DFT results

GGA-PBEsol predicts that zirconium replacing titanium in MnTiVSe4 in No. 1 (1 in 4) (remark: doubtful: it relaxed to a cell whose proportions differ from the given one's by over 8%) has an energy of substitution of -0.31 eV.